Computed values

[r2SCAN0] C20H20S2 [P-1], at 1 GPa: theoretical smallest direct gap = 4.180 eV
[GFN1-xTB (tight binding)] Zr₃TaSe₈ (zirconium tantalum selenide) [#10] (remark: doubtful: it relaxed to a cell whose proportions differ from the given one's by over 8%): density of states within about 0.4 eV of the Fermi energy = 0.705 states/eV per atom, relative energy E_rel (reference: R3̄m ordering) = 22.80 meV/atom
[DFT-r2SCAN] CaHfPb₂O₆ (calcium hafnium lead oxide) [#99] (remark: doubtful): average distance from the Hf site to its first coordination shell = 1.930 Å
[PET-MAD-S 1.6 (machine-learned potential)] LuBiO₄ (lutetium bismuth oxide) [#14], under uniaxial strain of -1% in the [001] direction: V/N = 12.9 Å^3/atom
[DFT-PBEsol] Pb₅GeSe₃S₃ [#123]: shear modulus (VRH average) = 30.86 GPa, VRH Young's modulus = 78.38 GPa, elastic stiffness c11 = 99.22 GPa, elastic stiffness c12 = 60.68 GPa, elastic stiffness c13 = 13.12 GPa, elastic stiffness c33 = 138.9 GPa
[DFT-PBEsol] FeCo4Ga3 [P4/mmm]: lattice parameter a = 2.839 Å, lattice parameter c = 11.29 Å, crystal density = 9.140 g cm⁻³, nearest-neighbor distance averaged over all atoms = 2.446 Å
[rigid-ion Morse (force field)] Sc2TiO5 [Cmcm], +1.6% biaxial strain in the (001) plane: V/N = 13.0 Å^3/atom
[DFT-HSE06] intermetallic Hf₃Pd₂Al₃ [#189], under uniaxial strain of -2% in the [11̄00] direction: V/N = 18.2 Å^3/atom
[EAM (force field)] PdAuAl2 [P-3m1]: V/N = 18.9 Å^3/atom
[optB88-vdW] intermetallic Mn₂CoZn [#216] (remark: not the ground state): magnetic moment per atom = 1.75 μB per atom
[DFT-r2SCAN] intermetallic ScMnPt₂ [#123], -1.2% biaxial strain parallel to (001): magnetic moment per atom = 0.98 μB per atom
[DFT-HSE06] intermetallic NbW₄Mo₅ [#123] (remark: doubtful: it includes the strain energy of another functional's geometry): ΔEf = -0.06 eV atom⁻¹
[DFT-r2SCAN] hcp Fe [P63/mmc], spins up-up-down (remark: doubtful): energy difference E − E(ferromagnetic start) = 185.9 meV per Fe atom
[DFT-r2SCAN] Mg₂AuAlTe₄ (magnesium gold aluminum telluride) [#121]: electron effective mass m* = 0.15 m_e
[EAM (force field)] intermetallic Mo₄WAl [#12], -1% biaxial strain parallel to (001): V/N = 15.8 Å^3/atom
[rVV10] C₁₀H₁₂O₈ [#2] (remark: doubtful): hole effective mass (harmonic mean over directions) = 5.277 m_e
[rev-vdW-DF2] beta-SnSe [Cmcm], +2% uniaxial strain along [001] (remark: doubtful: the gap is so narrow that the bands may be inverted): electron effective mass m* = 0.20 m_e
[TASK] NaLiZnO₂ (sodium lithium zinc oxide) [#156], under uniaxial strain of -1.2% in the [0001] direction: electron effective mass m* = 0.38 m_e
[DFT-HSE06] BaMn₂F₆ (barium manganese fluoride) [#162], constrained to the SrMn₂F₆ lattice: theoretical band gap = 4.57 eV
[DFT-r2SCAN] ZrTi₄N₅ (zirconium titanium nitride) [#139]: density of states within about 0.2 eV of the Fermi energy = 0.415 states/eV per atom, shear modulus (VRH average) = 184.1 GPa, VRH Young's modulus = 453.0 GPa, elastic stiffness c11 = 518.3 GPa, elastic stiffness c12 = 200.2 GPa, elastic stiffness c13 = 131.3 GPa
[M06-SX] Ta3Sn [Pm-3n]: theoretical band gap = 0.00 eV [measured: band gap = 0 eV (A15, a metal, no gap)]
[rSCAN] ScNiO₃ (scandium nickel oxide) [#161] (remark: doubtful: it includes the strain energy of another functional's geometry): ΔEf = -2.43 eV atom⁻¹
[DFT-PBEsol] Rb3FeO4 [I4/mmm], on the lattice of K3FeO4 (remark: doubtful: two programs disagree under PBEsol): magnetic moment per atom = 0.13 μB per atom
[DFT-HSE06] ZnMg₃STe₃ [#160]: ΔEf = -1.01 eV atom⁻¹
[DFT-PBEsol] Nb12MoW3 [I4/mmm], +0.5% biaxial strain in the (001) plane: density of states within about 0.4 eV of the Fermi energy = 1.090 states/eV per atom, strain energy Es = 0.597 meV/atom, avg. in-plane stress (+ = tension) = 1.449 GPa
[MACE-MPA-0 (machine-learned potential)] Rh₃GaGe₂ (rhodium gallium germanide) [#191]: min. optical phonon freq. at Γ (imag. as negative) = -85.42 1/cm
[DFT-PBEsol] Ca₃NiMnO₆ (calcium nickel manganese oxide) [#167], -3.6% (112̄0) biaxial strain, out-of-plane dimension fixed (remark: not the ground state): strong-absorption onset (α = 10 μm⁻¹) = 2.975 eV, optical reflectivity at a wavelength of 589 nm = 18.74 %, n(589 nm) = 2.509, absorption index k at 589 nm = 0.190, n(193 nm) = 2.145, absorption index k at 193 nm = 0.979
[DFT-HSE06] CuBa₂Si₂O₇ [#113], at 4 GPa: maximum spin magnetic moment on a single atom = 0.781 μ_B
[DFT-PBEsol] RbLiWO₄ (rubidium lithium tungsten oxide) [#173]: electron effective mass m* = 0.62 m_e
[r2SCAN+SOC] intermetallic PdNiSn₂ [#11], at 6 GPa: density of states within about 0.2 eV of the Fermi energy = 0.281 states/eV per atom
[DFT-r2SCAN] SrScS2 [Imma], P-1 order: density of states within about 0.4 eV of the Fermi energy = 0.432 states/eV per atom, relative energy E_rel (reference: R3̄m ordering) = 74.91 meV/atom
[DFT-PBEsol] Zn₂CuGaSe₄ (zinc copper gallium selenide) [#38]: optical reflectivity at a wavelength of 589 nm = 27.57 %, n(589 nm) = 3.083, absorption index k at 589 nm = 0.596, n(193 nm) = 1.806, absorption index k at 193 nm = 2.411